Simulation summary

At the SevenNet-l3i5 (machine-learned potential) level, Ir3Pd5 (P4/mmm) shows a lowest optical phonon at the zone centre (negative if imaginary) of 42.57 cm⁻¹.

At the DD-RSH-CAM level, HfSiO$_{4}$ (F-43m) (-1.2% uniaxial strain along [110]) shows a calculated band gap of 9.49 eV. In experiments on unstrained HfSiO4 (amorphous), the band gap is 6.0 eV.

According to r²SCAN, In$_{5}$CaO$_{8}$ (F-43m) (at 15 GPa) has a lattice constant a of 9.027 Å, a density of 6.702 g/cm³, a mean distance to the nearest neighbour of 2.129 Å, a shortest distance from O to its first shell of neighbours of 2.111 Å, a longest distance from O to its first shell of neighbours of 2.178 Å and a change in volume of -8.460 %.

At the r²SCAN level, Sn$_{6}$PtNi$_{3}$Co$_{2}$ (Pm) shows a density of states within about 0.4 eV of the Fermi level of 0.390 states/eV per atom.

At the r²SCAN level, CuPtBa$_{2}$ (Amm2) shows a volume of 30.7 Å³ per atom.

At the r²SCAN level, ordered In$_{0.2}$Ga$_{0.8}$P$_{0.4}$Sb$_{0.6}$ (Imm2) shows a volume of 26.2 Å³ per atom.

At the rev-vdW-DF2 level, W2Ta2S5Te3 (P3m1) shows a volume of 21.3 Å³ per atom.

According to TM, GaAlAs2 (P3m1) (on the lattice of GaAlP2) has a mean electron effective mass of 0.28 electron masses.